CaNTe (P21/c) by r2SCAN+rVV10 shifted to the HSE06 gap -> refractive index at long wavelengths 2.19, electronic permittivity 4.81, refractive index at 589 nm 2.38, birefringence at long wavelengths 0.101, birefringence at 589 nm 0.142, onset of direct absorption at 1 per μm 2.57 eV
Sc2W2C3 (C2/m) by r2SCAN -> plasma frequency 2.72 eV, rms Fermi velocity 3.68 ×10⁵ m/s, resistivity times mean free path 28.0 ×10⁻¹⁶ Ω m², lowest plasma frequency 2.39 eV, highest plasma frequency 3.21 eV, resistivity times mean free path along best axis 20.2 ×10⁻¹⁶ Ω m²